DFT results

HSE06@PBE run on ordered W0.25Mo0.75S2 in Pmm2, biaxially strained by +2.4% in the (001) plane, cell otherwise fixed finished: computed smallest direct gap = 2.056 eV
PBE0 run on TaAlMg2O6 in P4/mmm finished: computed smallest direct gap = 4.778 eV
GGA-PBE run on ordered Ge1.5Si1.5N4 in R3, (0001) in-plane biaxial strain of -3% finished: computed smallest direct gap = 3.429 eV
HSE06@PBE run on ordered In0.5Ga0.5S0.75Se0.25 in P3m1, (0001) in-plane biaxial strain of +0.5% finished: computed smallest direct gap = 1.497 eV